Simulation summary

| Crystal | Symmetry | Case | Theory | Remark | Result |
|---|---|---|---|---|---|
| InNi₂Np₂(100) slab | P4/mbm, no. 127 | 3.5 Å slab | DFT-PBEsol | not the ground state | E_surf 1.63 J/m² |
| Pt₂Si | P31m, no. 157 | Cr-on-Si substitution (Cr(Si)) (site 1 of 2), 1/9 substitution | PET-OMat-S (machine-learned potential) | - | substitutional energy 2.29 eV |